Computed values

Within GGA-PBEsol, a two-dimensional crystal of InS (indium(II) sulfide) is found to have an ionisation energy of 6.37 eV.